[embedded-cluster CASCI(3,5) on r2SCAN orbitals] K2LiGaF6:Cr3+ (7 GPa): ⁴A_2 → ²E transition energy = 1.948 eV, E_abs(⁴T_2) = 1.934 eV, Stokes shift energy of the ⁴T_2 level = 0.331 eV, emission energy = 1.603 eV
[our DFT code and PySCF (periodic CASCI)] Rb2LiInF6:Cr³⁺: ⁴A_2 → ²E transition energy = 1.943 eV, Stokes shift energy of the ⁴T_2 level = 0.473 eV, emission energy = 1.340 eV
[embedded-cluster CASCI(3,5) on r2SCAN orbitals] Cs2LiScBr6:Cr3+ (2.5 GPa): ⁴A_2 → ²E transition energy = 1.654 eV, Stokes shift energy of the ⁴T_2 level = 0.271 eV, emission energy = 1.016 eV
[our DFT code and PySCF (periodic CASCI)] Cs2SiF6 doped with tetravalent manganese and held at 2 GPa: ⁴A_2 → ²E transition energy = 1.793 eV, Stokes shift energy of the ⁴T_2 level = 0.422 eV, emission energy = 1.793 eV
[embedded-cluster CASCI(3,5) on r2SCAN orbitals] K2NaGaF6:Cr3+ (1 GPa): ⁴A_2 → ²E transition energy = 1.964 eV, E_abs(⁴T_2) = 1.827 eV, emission energy = 1.503 eV
[our DFT code and PySCF (periodic CASCI)] K2SiF6 doped with tetravalent manganese and held at 6.5 GPa: ⁴A_2 → ²E transition energy = 1.812 eV, Stokes shift energy of the ⁴T_2 level = 0.405 eV, emission energy = 1.812 eV
[embedded-cluster CASCI(3,5) on r2SCAN orbitals] Cs2NaInCl6:Mo3+ (2 GPa): ⁴A_2 → ²E transition energy = 1.255 eV, Stokes shift energy of the ⁴T_2 level = 0.540 eV, emission energy = 1.255 eV
[VASP and PySCF (embedded CASSCF)] Rb2KAlF6:Cr3+ (8 GPa): ⁴A_2 → ²E transition energy = 2.443 eV, Stokes shift energy of the ⁴T_2 level = 0.271 eV, emission energy = 1.831 eV
[our DFT code and PySCF (periodic CASCI)] Cs2NaInF6 doped with trivalent chromium: ⁴A_2 → ²E transition energy = 1.949 eV, Stokes shift energy of the ⁴T_2 level = 0.528 eV, emission energy = 1.292 eV